First-principles data

We ran DFT-PBEsol on a (11-20) slab of Sc2GeTe (R3m, rhombohedral) (7.9-Å-thick slab) and found that its surface energy is 1.17 J/m2.
When a (010) slab of AlPd2Sr (Pmmn, orthorhombic) (3.4-Å-thick slab) is calculated with DFT (LDA), the surface energy is 1.61 J/m2.
When a (001) slab of Rb2Te5 (C2/m, monoclinic) (15.3-Å-thick slab) is calculated with DFT-r2SCAN, the surface energy is 0.18 J/m2.
We ran DFT-PBEsol on the (001) surface of TaNi4P2 (P42/mnm) (3.5 Å film) and found that its surface energy is 2.20 J/m2.
We ran DFT-PBEsol on a (110) slab of AuSr2N (P2_1/m, monoclinic) (8.9-Å-thick slab) and found that its surface energy is 0.83 J/m2.
We ran DFT-r2SCAN on a (100) slab of PtLa3Te2 (I4/mmm, tetragonal) (8.9-Å-thick slab) and found that its surface energy is 0.79 J/m2.
When the (110) surface of USb (Pm-3m) (15.6 Å film) is calculated with PBEsol+SOC, the surface energy is 0.95 J/m2.
When a (11-20) slab of GaMo2C (R3m, rhombohedral) (6.0-Å-thick slab) is calculated with DFT-HSE06 (remark: doubtful: it includes the strain energy of another functional's geometry), the surface energy is 2.52 J/m2.
When a (11-20) slab of In2Au4MgCa (R-3m, rhombohedral) (7.1-Å-thick slab) is calculated with DFT-PBEsol, the surface energy is 0.81 J/m2.
When the (11-20) surface of TaVMoC2 (R3m) (4.5 Å film) is calculated with N12 (remark: doubtful: it includes the strain energy of another functional's geometry), the surface energy is 3.34 J/m2.
We ran DFT-PBEsol on a (001) slab of Cu4Ag (C2/m, monoclinic) (12.4-Å-thick slab) and found that its surface energy is 1.86 J/m2.
We ran SevenNet-l3i5 (machine-learned potential) on the (100) surface of Ti2Nb3Ru5 (C2/m) (6.5 Å film) and found that its surface energy is 1.56 J/m2.
We ran DFT-HSE06 on the (11-20) surface of CsRbY2Se4 (P-6m2) (4.2 Å film) and found that its surface energy is 0.34 J/m2.
When the (10-10) surface of Sc6WSb2 (P-62m) (6.5 Å film) is calculated with MACE-MPA-0 (machine-learned potential), the surface energy is 0.96 J/m2.
We ran PET-OMAD-S (machine-learned potential) on a (10-10) slab of Pd2BaGe (R-3m, rhombohedral) (12.6-Å-thick slab) and found that its surface energy is 1.01 J/m2.
We ran DFT-r2SCAN on a (100) slab of Ta3Ge2 (P4/mbm, tetragonal) (10.2-Å-thick slab) and found that its surface energy is 2.14 J/m2.
When the (111) surface of Ni2As (Fm-3m) (6.2 Å film) is calculated with MACE-MPA-0 (machine-learned potential), the surface energy is 0.69 J/m2.
We ran DFT-PBEsol on a (11-20) slab of Zn3CdS2Te2 (P3m1, trigonal) (8.3-Å-thick slab) and found that its surface energy is 0.28 J/m2.
When the (001) surface of UTcC2 (Pnma) (5.5 Å film) is calculated with DFT-PBEsol, the surface energy is 3.04 J/m2.
We ran HSE12 on the (010) surface of InAl4As3Sb2 (Cm) (8.4 Å film) (remark: doubtful: it includes the strain energy of another functional's geometry) and found that its surface energy is 0.65 J/m2.
We ran DFT-PBEsol on a (010) slab of CuTi4Si4 (C2/m, monoclinic) (7.2-Å-thick slab) and found that its surface energy is 2.60 J/m2.
When a (11-20) slab of AlAuTi (P-6m2, hexagonal) (8.7-Å-thick slab) is calculated with r2SCAN+SOC (remark: doubtful: it includes the strain energy of another functional's geometry), the surface energy is 1.82 J/m2.
We ran PET-OMat-S (machine-learned potential) on a (110) slab of B2 IrYb (13.9-Å-thick slab) and found that its surface energy is 1.41 J/m2.
When a (001) slab of In3Au4Pd2 (C2/c, monoclinic) (10.2-Å-thick slab) is calculated with PET-OMat-S (machine-learned potential), the surface energy is 0.69 J/m2.